First-principles data

FeIr$_3$ (No. 221), point defect Pb$_\text{Fe}$, 1/8 substitution by SCAN+rVV10 → density of states within about 0.4 eV of the Fermi level 0.892 states/eV per atom, spin polarisation near the Fermi level 27.38 %, net spin moment of the cell 24.05 μB, largest spin moment on one atom 3.231 μB
Ti$_2$VMo$_2$ (No. 166), point defect Nb$_\text{Ti}$, 1/14 substitution by r2SCAN → density of states within about 0.4 eV of the Fermi level 1.139 states/eV per atom
CaMnRuSi$_2$ (No. 119), point defect Ga$_\text{Si}$, 1/10 substitution by HSE06 → density of states within about 0.4 eV of the Fermi level 0.348 states/eV per atom, spin polarisation near the Fermi level -15.46 %, net spin moment of the cell 15.43 μB, largest spin moment on one atom 3.800 μB
Nb$_2$Mo$_3$Si$_{10}$ (No. 69), point defect Mo$_\text{Nb}^{0}$, supercell of 45 atoms by HISS → density of states within about 0.4 eV of the Fermi level 0.192 states/eV per atom
V$_2$MnCo$_9$ (No. 123), point defect Mn$_\text{Co}^{0}$ (site 1 of 4), supercell of 48 atoms by r2SCAN (remark: doubtful) → density of states within about 0.4 eV of the Fermi level 0.794 states/eV per atom, spin polarisation near the Fermi level -64.26 %, net spin moment of the cell 54.42 μB, largest spin moment on one atom 3.565 μB
TiNi$_3$Ge$_2$ (No. 194), point defect Mn$_\text{Ti}$, 1/6 substitution by HISS → density of states within about 0.4 eV of the Fermi level 0.265 states/eV per atom, spin polarisation near the Fermi level 15.11 %, net spin moment of the cell 16.84 μB, largest spin moment on one atom 4.375 μB
Lu$_3$Pd$_4$ (No. 148), point defect V$_\text{Pd}^{0}$ (site 2 of 3), supercell of 28 atoms by HISS → density of states within about 0.4 eV of the Fermi level 0.371 states/eV per atom
IrCoNi$_2$Al$_4$ (No. 166) by r2SCAN-L → density of states within about 0.4 eV of the Fermi level 0.448 states/eV per atom, spin polarisation near the Fermi level -23.81 %, largest spin moment on one atom 0.901 μB
Ti$_4$CoCu$_3$ (No. 107), point defect V$_\text{Ti}^{0}$ (site 2 of 3), supercell of 32 atoms by GAM → density of states within about 0.4 eV of the Fermi level 0.954 states/eV per atom
Ta$_4$MoCr (No. 123), point defect V$_\text{Mo}^{0}$, supercell of 24 atoms by HSE12s → density of states within about 0.4 eV of the Fermi level 0.720 states/eV per atom
PdZn5 (P-62m), neutral Zn vacancy (next to 3 Pd and 9 Zn), 36-atom cell by r2SCAN → density of states within about 0.4 eV of the Fermi level 0.268 states/eV per atom
YbNi$_2$B$_2$C (No. 139), point defect Fe$_\text{Ni}$, 25% Fe doping by PBEsol (remark: doubtful: the average over energy may be far from the value at the Fermi level itself, and can even change the other way) → density of states within about 0.4 eV of the Fermi level 1.809 states/eV per atom
Pd9Sn2Bi (P4/mmm) by TM → density of states within about 0.4 eV of the Fermi level 0.360 states/eV per atom
Ca$_3$PbCu$_4$As$_4$F$_4$ (No. 107) by r2SCAN+SOC → density of states within about 0.4 eV of the Fermi level 0.380 states/eV per atom
AuBi$_2$As (No. 160), point defect Sn$_\text{Bi}$ (site 1 of 2), 12.5% Sn doping by PBEsol → density of states within about 0.4 eV of the Fermi level 0.457 states/eV per atom
Sn$_2$CGe (No. 26) by LDA → density of states within about 0.4 eV of the Fermi level 0.117 states/eV per atom